Within rev-vdW-DF2, the band of the Zr-O stretch of OH bonded to Zr (the higher in wavenumber of 2 such; one mode per cell) at the reacting site before the step Zr-O-H* + Hf(NMe2)4 → Zr-O-Hf(NMe2)3* + HNMe2 (earlier: ZrCl4 binds at O-H and loses Cl as HCl, then H2O replaces the grafted group's Cl with OH, releasing HCl (three times)) on α-cristobalite SiO2(101) with 4.9 single silanols per nm² (1.6 nm² cell) is found to have a mean bond distance of the stretching bonds of 1.926 Å.